First-principles data

bare Cu(111) surface, surface Cu atom (bonded to 9 Cu, and to C of the adsorbate; 0.1 Å above the adsorbate-free surface's top heavy atom; one of 3 alike) beside the adsorbed product of the step AlMe3 → AlMe2* + Me*, θ = 1.14 nm⁻²
functional: PBEsol ΔSCF on r²SCAN+rVV10 geometries
remark: its lab check passed, but had no case like this; the product may have lower forms
Cu 2p3/2 binding energy (referenced to the Fermi level, calibrated to one measured line): 932.65 eV
Cu 2p3/2 binding energy shift relative to the substrate peak: -0.17 eV